First-principles data

glassy InGaZnO4, O atom (bonded to 1 In and 2 Zn; 3.98 Å from the defect) at interstitial H (charge +1; as a hydroxyl; nearest metals In at 2.6 Å, In at 2.6 Å, In at 2.8 Å, Ga at 3.3 Å and In at 3.3 Å) by r2SCAN (remark: not checked against measurements; a learned potential made the glass; without the cell's charged background, about 0.2 eV higher per unit of positive charge; with the core hole its sign may differ) => O 1s binding energy shift in the initial-state approximation, relative to the O mean in the pristine film -0.32 eV, O 1s binding energy shift without final-state effects, relative to the same atom in the absence of the defect 0.24 eV